Within r²SCAN, AlCu2Pd5 (Pbam, No. 55) is found to have a ħω_p (intraband, unscreened) of 4.56 eV, a minimum unscreened ħω_p over polarizations of 4.19 eV, a localized surface plasmon resonance quality factor −ε1/ε2 at 633 nm of 0.48, a total solar absorptance of an opaque surface of 34 %, a daylight transmittance of a 10 nm film of 27 % and a bandwidth of hyperbolic dispersion of 0.00 eV.
Within r²SCAN, Ni3Ba2Ge2 (Pmma, No. 51) is found to have an optical reflectivity R at 450 nm of 44 %, an optical reflectivity R at 550 nm of 48 %, an optical reflectivity R at 633 nm of 51 % and an optical reflectivity R at 650 nm of 52 %.
GdKCs2At6 (Fm-3m, No. 225) was studied in r2SCAN+rVV10 shifted to the HSE06 gap, where its E_onset (direct absorption, α = 10/μm) equals 4.66 eV, its direct absorption coefficient at 589 nm equals 0.00 per μm and its ideal solar cell efficiency for a 0.5 μm thick absorber with direct absorption only equals 0.5 %.
Within r²SCAN, HfPdAu (C2/m) is found to have a mean Bader atomic volume of hafnium of 12.8 Å3, a mean Bader atomic volume of palladium of 18.9 Å3 and a mean Bader atomic volume of gold of 21.0 Å3.